fluorite NpO2; r2SCAN; largest atom-resolved magnetic moment: 2.69 μ_B; magnetic polarization J: 0.87 T; energy of the lowest non-ferromagnetic order relative to the ferromagnetic state: 11.6 meV per magnetic atom
barium copper fluoride (BaCu2F7) (Imma); r2SCAN; largest atom-resolved magnetic moment: 0.95 μ_B; magnetic polarization J: 0.00 T; spin polarization ratio at the Fermi energy (absolute value): 64 %; energy of the lowest non-ferromagnetic order relative to the ferromagnetic state: -34.7 meV per magnetic atom
Fe4BN5 (I-4); r2SCAN; largest atom-resolved magnetic moment: 3.11 μ_B; magnetic polarization J: 0.00 T; energy of the lowest non-ferromagnetic order relative to the ferromagnetic state: -580 meV per magnetic atom
BaLaCuFeO5 (Pmmm); r2SCAN+U; largest atom-resolved magnetic moment: 3.74 μ_B; magnetic polarization J: 0.00 T; energy of the lowest non-ferromagnetic order relative to the ferromagnetic state: -49 meV per magnetic atom
Cs3Mn2P2H (I4/mmm); r2SCAN; largest atom-resolved magnetic moment: 3.93 μ_B; magnetic polarization J: 0.00 T; energy of the lowest non-ferromagnetic order relative to the ferromagnetic state: -398 meV per magnetic atom
copper iron chromium sulfide (Cu5Fe3Cr2S10) (P1); r2SCAN; largest atom-resolved magnetic moment: 3.35 μ_B; magnetic polarization J: 0.00 T; energy of the lowest non-ferromagnetic order relative to the ferromagnetic state: -209 meV per magnetic atom
ZrTiBi intermetallic (I4/mmm); r2SCAN; largest atom-resolved magnetic moment: 0.10 μ_B; magnetic polarization J: 0.02 T; spin polarization ratio at the Fermi energy (absolute value): 8 %; energy of the lowest non-ferromagnetic order relative to the ferromagnetic state: 1 meV per magnetic atom
ZnCrSe2 (I-42d); PBE; largest atom-resolved magnetic moment: 3.39 μ_B; magnetic polarization J: 0.49 T; spin polarization ratio at the Fermi energy (absolute value): 100 %; energy of the lowest non-ferromagnetic order relative to the ferromagnetic state: 62 meV per magnetic atom
MnNi4Pt (Amm2); r2SCAN; largest atom-resolved magnetic moment: 3.64 μ_B; magnetic polarization J: 1.13 T; spin polarization ratio at the Fermi energy (absolute value): 51 %; energy of the lowest non-ferromagnetic order relative to the ferromagnetic state: 42 meV per magnetic atom
lithium manganese nitride (Li7Mn4N8) (P3m1); r2SCAN (remark: the magnetic order is undecided); largest atom-resolved magnetic moment: 2.65 μ_B; magnetic polarization J: 0.80 T; spin polarization ratio at the Fermi energy (absolute value): 100 %; energy of the lowest non-ferromagnetic order relative to the ferromagnetic state: 3 meV per magnetic atom
K2FeF5 (C2/m); PBE; largest atom-resolved magnetic moment: 3.84 μ_B; magnetic polarization J: 0.00 T; energy of the lowest non-ferromagnetic order relative to the ferromagnetic state: -66 meV per magnetic atom [measured: K2FeF5 (Pna21): ordered moment 3 μB (for Fe, extrapolated to 0 K)]
rhenium telluride (ReTe2) (Pa-3); r2SCAN; largest atom-resolved magnetic moment: 0.79 μ_B; magnetic polarization J: 0.17 T; spin polarization ratio at the Fermi energy (absolute value): 93 %; energy of the lowest non-ferromagnetic order relative to the ferromagnetic state: 13 meV per magnetic atom